Simulation summary

* OH adlayer on Al-terminated NiAl(100), 1.0 nm² surface supercell: RPBE//rev-vdW-DF2 (remark: not checked against measurements) mean formation energy per adsorbate (1.0 per nm², against H2O(g) and H2(g)) -1.51 eV, mean formation energy per adsorbate (4.0 per nm², against H2O(g) and H2(g)) -1.50 eV, mean formation energy per adsorbate (6.0 per nm², against H2O(g) and H2(g)) -1.48 eV, mean formation energy per adsorbate (8.0 per nm², against H2O(g) and H2(g)) -1.39 eV, mean formation energy per adsorbate (10.0 per nm², against H2O(g) and H2(g)) -1.36 eV, mean formation energy per adsorbate (12.1 per nm², against H2O(g) and H2(g)) -1.33 eV